With harmonic transition-state theory on RPBE//rev-vdW-DF2, we obtain for Mo(CH2CHCH2)3(CH2CHCH)* → Mo(CH2CHCH2)3* + CH2CHCH* on Mo(110) (remark: the barrier may be far too high, as the path may not begin at the reactant's lowest pose; only an estimate, as no saddle converged) a log10 k_fwd (s⁻¹) at 200 °C of 2.8, a log10 k_fwd (s⁻¹) at 300 °C of 4.9, a log10 k_fwd (s⁻¹) at 400 °C of 6.4 and a log10 k_b (s⁻¹ per site, unit coverages) at 300 °C of -1.9.
With harmonic transition-state theory on rev-vdW-DF2, we obtain for the reaction Ru(Me-amd)(CO)2* → Ru(CO)2* + Me-amd* on Ru(0001) (Me-amd: N,N'-dimethylacetamidinate) (remark: this method missed its lab check on barriers; DFT didn't follow the whole path) a log10 k_fwd (s⁻¹) at 200 °C of 2.0, a log10 k_fwd (s⁻¹) at 300 °C of 4.2, a log10 k_fwd (s⁻¹) at 400 °C of 5.7 and a log10 k_b (s⁻¹ per site, unit coverages) at 300 °C of 3.6.